We ran HISS on the Al_{Si}-V_{Si} complex in diamond cubic silicon (μ_tot(q = +1) = 0 μB, μ_tot(q = 0) = 1 μB) (remark: such barriers missed their lab check, and real ones can be far lower) and found that its classical hole-capture energy barrier from the crossing of the configuration-coordinate curves, initial charge 0 is 0.25 eV and its hole capture barrier from Marcus theory (initial charge state 0) is 0.20 eV.

We ran r²SCAN on the point defect Agᵢ in m-hafnium dioxide (μ_tot(q = +1) = 0 μB, μ_tot(q = 0) = 1 μB) (remark: one charge is never the lowest (negative U); from an extrapolated curve; such barriers missed their lab check, and real ones can be far lower) and found that its electron capture barrier Eb (classical, CCD, initial charge state q = +1) is 0.05 eV and its activation barrier for capture of an electron at charge +1, Marcus model is 0.06 eV.